[binary-encounter-Bethe (BEB) theory on G0W0 levels//ωB97X-D3(BJ)] gaseous Sn(NH2)3, name: triamidotin (remark: not checked against measurements): total ionization cross section at an incident electron energy of 8 eV = 0.0382 Å², total ionization cross section at an incident electron energy of 10 eV = 0.391 Å², total ionization cross section at an incident electron energy of 12 eV = 1.31 Å², total ionization cross section at an incident electron energy of 15 eV = 2.95 Å², total ionization cross section at an incident electron energy of 20 eV = 5.84 Å², total ionization cross section at an incident electron energy of 30 eV = 9.67 Å²
[r²SCAN+rVV10//rev-vdW-DF2] SiH3SiH2 on CoSi(100), Co/Si-terminated, precovered with EtCp at 1.9 nm⁻², 1.56 nm² of surface per periodic cell (remark: the same calculation in rev-vdW-DF2 missed its lab check on clean surfaces; the slab's lower magnetic state isn't used): E_f (vs. SiH4(g), H2(g)) = -2.79 eV
[DD-PBE0 on HSE06 geometries] 4H-silicon carbide (P63mc, hexagonal), Mg_Si-B_Si associate, 4H polytype, charge -2, spin 1/2, on the quasi-cubic site of Si and the quasi-cubic site of Si, about C1 symmetry, nucleus: Si with 4 C at 1.87 to 1.91 Å, 1.88 Å from the atom with the most spin (remark: the isotropic part lacks core polarization): isotropic part of the ²⁹Si hyperfine tensor = 26.8 MHz, anisotropic ²⁹Si hyperfine constant b (A∥ = a + 2b) = 0.88 MHz
[HISS] interstitial F near the interface of amorphous HfO2 on amorphous InGa3Zn2O8, 5.4 Å into the amorphous InGa3Zn2O8 from interface 1, bonded to 1 Ga at charge +1, bonded to 2 Zn at charge -1 (remark: one site in one model; includes a wider rearrangement of the stack; involves a charge at which the stack's own anions bond to each other; the defect moves or rebonds away from this site; the same calculation in HSE06 missed its lab check): effective correlation energy U for defect charge q = 0 = -1.73 eV
[RPBE] diffusion of the Ir vacancy along the coincidence interface of IrAl(110) with Ta-terminated WC-type TaN(0001), 9:16 coincidence cell, rotation angle 5.9°, TaN strained by -0.4% and -4.2% (remark: the same calculation in r2SCAN missed its lab check; an idealized interface): migration barrier in the easiest direction minus the bulk's, plus the segregation energy = -0.05 eV
[DFT-r2SCAN] C_O-H complex near the a-Al2O3/a-InGaZn4O7 interface, depth in a-Al2O3 = 0.3 Å, relative to interface 1 (remark: one site in one model; includes a wider rearrangement of the stack; its depth differs with its charge; the passivant doesn't stay bonded at the defect; an unsure charge correction; not checked against measurements): E_bind of H (isolated-atom reference, positive = stable against loss of the atom), same charge +6 with and without the atom = 2.53 eV
[transition-state theory on r²SCAN+rVV10] amorphous Si2N2O with 1.7 NH2, 3.4 OH and 3.4 NH per nm², etch step (*N)(*O)2SiF + HF(g) + HF(g) → (*N)(*O)SiF2 + *OH + HF(g) (HF breaking the Si-O back bond, with a second HF as the proton's relay), at the Si that starts bonded to F at 1.59, O at 1.62, O at 1.62 and N at 1.70 Å, whose 1.62 Å bond breaks, 1.18 nm² cell (remark: this method missed its lab check on barriers; its edge-sharing tetrahedra may be unusually reactive; one patch of a glass that a learned potential made; one site of one small amorphous model; the surface is metastable, as it has a lower form): log10(k/s⁻¹) for barrier crossing from the adsorbed state at 25 °C = -6.4, log10(k/s⁻¹) for barrier crossing from the adsorbed state at 250 °C = 1.5, log10(k/s⁻¹) for barrier crossing from the adsorbed state at 600 °C = 5.7
[ωB97M(2) with measured sublimation enthalpies and rev-vdW-DF2's formation energy of the solid] reaction 5 MoH2Cp2(g) + 6 SiH2I2(g) → Mo5Si3(s) + 10 CpH(g) + 3 SiI4(g) + 6 H2(g) (remark: the same calculation in ωB97M-V missed its lab check): enthalpy of reaction at 298 K = -2.17 eV
[rev-vdW-DF2] Si(111) surface whose outermost atoms are each bonded to one terminal H, ordered monolayer of the alkene C8H3F5 (Si-H* + R-CH=CH2 → Si-CH2CH2R*, R = pentafluorophenyl), surface density 3.91 molecules per nm², 2 in each cell (remark: this kind of calculation missed its lab check; such tilts were far too large): average inclination of the tails to the substrate normal = 13 °
[RPBE on r²SCAN geometries] Nb2N (P-31m), interstitial Cr (remark: not checked against measurements; it pushes an atom of N off its site): dissolution energy of Cr, referenced to bulk Cr = 5.20 eV
[G0W0@ωB97X-D3(BJ)//ωB97X-D3(BJ)] gaseous WCl5(thf), name: pentachloro(tetrahydrofuran)tungsten (remark: not checked against measurements): EB of occupied level 25 (numbered from the HOMO, degenerate levels grouped) = 21.0 eV, EB of occupied level 26 (numbered from the HOMO, degenerate levels grouped) = 21.0 eV, EB of occupied level 27 (numbered from the HOMO, degenerate levels grouped) = 24.5 eV, EB of occupied level 28 (numbered from the HOMO, degenerate levels grouped) = 24.5 eV, EB of occupied level 29 (numbered from the HOMO, degenerate levels grouped) = 24.5 eV, EB of occupied level 30 (numbered from the HOMO, degenerate levels grouped) = 24.6 eV
[DFT-PBEsol] polar orthorhombic (Pca21) ZrO2 with Sc on 12.5% of the cation sites and compensating vacancies on 3.12% of the O sites, clamped to the polar phase's (111) plane at 0% biaxial strain, in its own lowest orientation, one quasi-random Zr28Sc4O62 cell (remark: not checked against measurements; the polar phase is strongly distorted; the best-oriented polar phase is strongly distorted): total energy relative to the ferroelectric orthorhombic (Pca2_1) film = 0.0 meV per formula unit
[DFT (LDA)] Ruddlesden-Popper Sr5Ti4O13 with 1 K_Sr + 1 Ta_Ti in a supercell of 2 formula units, most stable ordering found, fully relaxed to zero stress, space group C2, a ≤ b in the undistorted Ruddlesden-Popper cell (remark: not checked against measurements; the cell is polar, so this may be a frozen ferroelectric's response; includes local shifts around the defects): polarization P from ionic displacements and formal charges = 4.5 μC/cm²
[ωB97M-V/SMD//B3LYP-D4] the second transition state in the aqueous cleavage of the Si-N bond of Si(NH2)(OH)2-N(SiH3)2 (a cluster model of silicon nitride) by HO2⁻ (keeping its O-O bond), 3 further explicit waters, etchant at 1 mol/L, associative path; at this point: H transfer: Si-N Wiberg bond order (bond to the leaving group) = 0.69, intrinsic atomic orbital partial charge on the central silicon atom = 1.79 e, IAO-derived partial atomic charge on the N being displaced = -1.32 e
[RPBE//r²SCAN+rVV10] clean AlN(0001)-(2×2) with Al adatoms, reaction N2H4(g) → NH2* + NH2* (dissociative adsorption; NH2 goes to the Al adatom and NH2 to the Al rest atom) at an adatom and the nearest rest atom (bare Al and bare Al), cell cross-section 1.00 nm² parallel to the surface (remark: r2SCAN+rVV10 missed its lab check on barriers; an electron probably moves on adsorption; the surface has already gained unpaired spins): energy barrier measured from the adsorbed state = 0.43 eV
[DFT (LDA)] Sc/V co-doped tetragonal HfO2 (P42/nmc) with 6.25% Sc and 6.25% V on the cation sites, σ = 0, single SQS configuration, Hf28Sc2V2O64 (remark: not checked against measurements; the tetragonal cell is distorted, and is tetragonal only on average): short lattice constant of the pseudocubic cell = 5.000 Å, length of the middle pseudocubic axis = 5.014 Å, longest pseudocubic lattice parameter = 5.107 Å
[LAK on r²SCAN geometries] amorphous gallium zinc oxide with an atomic Ga:Zn ratio of 1:2, O atom (bonded to 1 Ga and 3 Zn at 1.84 to 2.05 Å), undefected host, quenched structure no. 4 (remark: such values missed their lab check; a learned potential made the glass): ¹⁷O NMR quadrupolar coupling parameter C_Q = -2.00 MHz
[r²SCAN+rVV10//rev-vdW-DF2] reaction NH* → H* + N* on Al/Cu-terminated θ-CuAl2(101) (remark: not checked against measurements; the surface itself rearranges): reaction energy for separately adsorbed reactants and products = -0.05 eV
[DD-r²SCAN] periclase (magnesia), Hg_Mg center, spin magnetic moments of 0 and 1 μB in charge states 0 and -1, respectively (remark: from an extrapolated curve; such barriers missed their lab check, and real ones can be far lower): classical thermal barrier for electron capture from the 1D configuration-coordinate model, starting charge state 0 = 0.04 eV
[PW6B95-D3(BJ)//ωB97X-D3(BJ)] vapor-phase oxidative addition (OA) step RhH(CO)3 + CH3OH → RhH2(CH3O)(CO)3 (remark: the same calculation in ωB97M-V missed its lab check on activation energies): singlet TS enthalpy relative to isolated reactants (T = 298 K) = 161.6 kJ mol⁻¹
[HSE06 on r²SCAN geometries] interstitial Ni in PSG, P/Si = 0.125, charge state -1, EF at midgap, averaged over the lowest-energy site of each cell (remark: not checked against measurements; the glass is a bond-switching model): solution energy relative to an isolated Ni atom = -0.29 eV
[G0W0@ωB97X-D3(BJ)//ωB97X-D3(BJ)] gaseous SiF2Br2, name: dibromodifluorosilane (remark: not checked against measurements): EB of occupied level 12 (numbered from the HOMO, degenerate levels grouped) = 24.9 eV, EB of occupied level 13 (numbered from the HOMO, degenerate levels grouped) = 25.5 eV, EB of occupied level 14 (numbered from the HOMO, degenerate levels grouped) = 38.3 eV
[DFT-HSE06] Ba/W co-substituted Pca2₁ ZrO2 (Ba on 3.12% of cation sites, W on 3.12% of cation sites), fully relaxed (zero stress), one Zr30BaWO64 SQS realization, single ferroelectric domain, Voigt axes 1 ∥ long lattice vector and 3 ∥ P counted from fluorite (remark: not checked against measurements): C44 = 79 GPa, C55 = 50 GPa, C66 = 94 GPa
[rev-vdW-DF2 with HSE06 band edges] Ge4Se3S (P-1, triclinic), Be_Ge center, ordered alloy, 2i site coordinated by 1 S and 2 Se, average bond length 2.53 Å, elemental reservoirs (remark: a lower state may be missing; not checked against measurements): ΔHf (EF = E_VBM + Eg/2) = -0.37 eV, thermodynamically stable charge state at EF = E_VBM + Eg/2 = 0.00 e
[r²SCAN+rVV10] bare Cu2O (111) substrate, C atom (in C8H21N2Si; bonded to N and 3 C; one of 2 alike) of reacted SiH2(NHtBu)2 (split into C8H21N2Si (on Cu and O) and OH (with O from the slab, with no bond to the surface)), adsorbate coverage of 0.81 per nm² (remark: another termination may be more stable; the surface is metastable, as it has a lower form; includes a rearrangement of the slab; other products may be lower): C-N bond distance = 1.47 Å, smallest bond length d(C–C) = 1.53 Å, length of the longest carbon–carbon bond = 1.54 Å, z coordinate relative to the highest non-hydrogen atom of the slab without adsorbate = 2.5 Å
[HSE06//r²SCAN+rVV10] initially bare anatase TiO2(001), after adsorbing 7.0 HCl per nm², reaction HCl(g) → HCl(surface, split or whole), 1.28 nm² cell (remark: not checked against measurements; a rebuilt layer, which a real surface needn't reach; the starting surface has a lower form): mean reaction energy between zero coverage and this coverage = -1.04 eV, avg. reaction energy, initial coverage 5.5 nm⁻², final coverage as stated = -0.20 eV
[r²SCAN on HSE06 geometries] β-gallia, Zn_Ga-Cl_O associate, charge +1, spin 1/2, on the Ga site with 4 O at a mean 1.84 Å and the O site with 3 Ga at a mean 1.91 Å, about C1 symmetry, nucleus: Ga with 4 O at 1.81 to 1.89 Å, 3.26 Å from the atom with the most spin (remark: the sign means little, as η is near 1): ⁶⁹Ga quadrupolar coupling constant CQ = -24.9 MHz
[HISS] baddeleyite-type hafnium dioxide, V_O-W_Hf associate, O site surrounded by 3 Hf atoms averaging 2.08 Å away, m_tot(q = -1) = 3 μB, m_tot(q = -2) = 2 μB (remark: the spin is unsure; the host also self-traps holes; such values missed their lab check): emission FWHM at 0 K for hole capture in charge state -2 = 0.49 eV
[DFT-r2SCAN] amorphous gallium zinc oxide with an atomic Ga:Zn ratio of 1:1, Zn atom (bonded to 4 O; 3.23 Å from the defect) at an O vacancy with one H 4.0 Å away (charge -1; as H on metal; the missing O was bonded to 2 Ga and 2 Zn; the metals nearest to the vacant site are Ga at 1.3 Å, Zn at 1.8 Å, Zn at 2.1 Å, Zn at 3.2 Å and Zn at 3.4 Å) (remark: such values missed their lab check; a learned potential made the glass; metals trap two of the electrons): ⁶⁷Zn C_Q = 20.5 MHz, electric field gradient asymmetry parameter = 0.85
[HSE06 ΔSCF on r²SCAN+rVV10 geometries] α-cristobalite SiO2(101) with 4.9 single silanols per nm², C atom (in a molecule with no bond to the surface; bonded to H, 2 C and Ru; one of 5 alike) of intact adsorbed RuCpEt(CO)2, coverage 0.61 per nm² (remark: not checked against measurements): core-level C 1s binding-energy shift (relative to C bonded to H, 2 C and Ru in gaseous RuCpEt(CO)2) = -0.05 eV
[r²SCAN+rVV10] clean Ir(100) surface after uptake of 0.9 I atoms/nm², simulation cell with a 1.18 nm² cross-section parallel to the surface (remark: this method missed its lab check on level shifts): electronic work function = 5.22 eV, work-function difference, modified minus unmodified surface = -0.51 eV
[ωB97M-V//ωB97X-D3(BJ)] the gas-phase protolysis ZrF3I + HI → ZrF2I2 + HF (remark: this method missed its lab check on activation energies; the saddle lies below the separated products): singlet TS enthalpy relative to isolated reactants (T = 298 K) = 36.6 kJ mol⁻¹